Crystal  Symmetry  Case  Theory  Remark  Result
cubic C  Fd-3m  Ag(C), charge +1, spin 1, about C3v symmetry, nucleus: C with 3 C at 1.48 to 1.51 Å and 1 Ag at 1.89 Å, with the most spin, mean of 3 alike  r2SCAN on HSE06 geometries  in a test radical the isotropic part was over 25% off the all-electron value  isotropic HFCC for ¹³C 40.4 MHz; b(¹³C) (where A∥ = a + 2b) 25.1 MHz
4H-SiC  -  (S(C)–C(Si)) defect complex, 4H polytype, charge +1, spin 1/2, on the hexagonal site of C and the quasi-cubic site of Si, about Cs symmetry, nucleus: C with 4 Si at 1.87 to 1.90 Å, 4.34 Å from the atom with the most spin, mean of 2 alike  PBEsol on HSE06 geometries  -  isotropic HFCC for ¹³C 17.2 MHz; b(¹³C) (where A∥ = a + 2b) 1.34 MHz; spin density integrated over the atom's Voronoi cell 0.015 electrons